- Pd$_2$AuZn$_6$ (P-62m, no. 189), neutral Pd vacancy, 27-atom cell: r2SCAN meta-GGA density of states within about 0.4 eV of the Fermi level 0.313 states/eV per atom
- HfPdIn (P31m, no. 157), Sn-on-In substitution, 1 in 9: HSE03 (remark: doubtful: this method may have relaxed the cell to another structure than the given one) density of states within about 0.4 eV of the Fermi level 0.360 states/eV per atom
- PdNi$_2$Si$_2$ (P4/mbm, no. 127), neutral Ni vacancy, 30-atom cell: DFT (PBEsol) density of states within about 0.4 eV of the Fermi level 0.200 states/eV per atom
- Nb$_{14}$B$_{13}$S (C2, no. 5): vdW-DF-cx density of states within about 0.4 eV of the Fermi level 0.325 states/eV per atom